Simulation summary

* clean strained Si(001)-(2×1), ε<sub>∥</sub> = +1.5%, reaction Sb (adatom) + Si (top layer) → Sb (top layer) + Si (adatom) (an adatom's exchange into the top layer), 2.44 nm² supercell: RPBE//r2SCAN+rVV10 (remark: not checked against measurements; a bare dimer is flat rather than buckled in some state; on this stretched face a flat dimer may be lower) reaction energy 0.28 eV
* Re_1 on Zn(0001): transition-state theory on r2SCAN+rVV10 (remark: this method missed its lab check on barriers; functionals disagree on its spin) hopping rate per path in the easiest direction at 25 °C 0.014 s⁻¹, hopping rate per path in the easiest direction at 100 °C 11 s⁻¹, hopping rate per path in the easiest direction at 250 °C 24000 s⁻¹, hopping rate per path in the easiest direction at 400 °C 1.7e+06 s⁻¹
* amorphous InZnO_x (In/Zn = 1/1), In atom (with a share of the trapped electrons; neighbours O at 2.15, 2.28, 2.28 and 2.30 Å; nearest metal In at 2.96 Å; 5.11 Å from the defect) at interstitial H (charge -1; as a hydroxyl; nearest metals Zn at 2.6 Å, Zn at 2.6 Å, In at 2.7 Å, In at 2.7 Å and Zn at 3.0 Å): HSE06 ΔSCF on r2SCAN geometries (remark: not checked against measurements; a learned potential made the glass; it may ionize in a larger cell; metals trap two of the electrons, and in HSE06 such forms are almost never as stable as charge +1; includes a lasting rearrangement of the glass; without the cell's charged background, about 0.2 eV higher per unit of positive charge) E<sub>B</sub>(In 3d) − ⟨E<sub>B</sub>(In 3d, defect-free film)⟩ 0.04 eV
* isolated molybdenum adatom on the (111) surface of aluminum subjected to 3% tensile biaxial strain: transition-state theory on PBEsol with r2SCAN+rVV10's prefactor (remark: not checked against measurements; functionals disagree on its spin; the prefactor is assumed, and may be tenfold off) adatom-surface atom exchange rate per path at 25 °C 8.4e+10 s⁻¹, adatom-surface atom exchange rate per path at 100 °C 2.2e+11 s⁻¹